Simulation summary

An Oᵢ center in La₂Pd₂O₅ (P4₂/m, #84) was studied in r²SCAN with HSE06 band edges (remark: further charges may be stable), where its emission bandwidth at 300 K for hole capture by a center of charge -1 equals 0.46 eV. A Li(Sr) center in Sr₆ZrO₈ (Fm3̄m, #225) was studied in r²SCAN with HSE06 band edges, where its FWHM at 300 K of the luminescence from electron capture by a centre of charge 0 equals 0.63 eV. Within r²SCAN with HSE06 band edges, an Er(Ba) center in barium hexafluorozirconate (BaZrF₆) (Cmme, #67) (remark: further charges may be stable) is found to have an emission bandwidth at 300 K for hole capture by a center of charge 0 of 0.80 eV. O vacancy in BaSi4O9 (P321) (site 6g at 0.11 0.79 0.33) was studied in r²SCAN with HSE06 band edges, where its emission bandwidth at 300 K for hole capture by a center of charge -1 equals 0.83 eV.